First-principles data

| Crystal | Symmetry | Case | Method | Remark | Incompressibility [GPa] |
|---|---|---|---|---|---|
| ordered SnMo0.5W0.5O4 | Imm2 | (1,1) superlattice | CHGNet 0.3.0 (machine-learned potential) | - | 147 |
| FeZnNa2F6 | C2/m | (1,1) superlattice | MACE-MPA-0 (machine-learned potential) | - | 53 |
| WVB4 | Pmmm | (1,1) superlattice | PET-MAD-S 1.6 (machine-learned potential) | - | 252 |
| Zr3SiB | Cmcm | - | PET-OMat-S (machine-learned potential) | - | 128 |
| Ni4CoNb | F-43m | - | PET-OMat-S (machine-learned potential) | - | 210 |
| Mn4Pt | I4/m | - | PET-OMat-S (machine-learned potential) | not the ground state | 204 |
| Ga3AgP2Se2 | P-4m2 | - | PET-MAD-S 1.6 (machine-learned potential) | - | 64 |
| ordered CaPbAs0.5P0.5 | P4mm | - | DFT (r2SCAN) | - | 43 |
| ZnSc2Se | Cmcm | - | PET-MAD-S 1.6 (machine-learned potential) | - | 74 |
| Nb6GeSb | P-4m2 | 2 + 2 superlattice | PET-OMat-S (machine-learned potential) | - | 160 |
| ordered Pd3Se0.5S0.5 | C2/m | (2,2) superlattice | PET-MAD-S 1.6 (machine-learned potential) | - | 108 |
| RhIrSrB2 | P2/c | (2,2) superlattice | SevenNet-l3i5 (machine-learned potential) | - | 145 |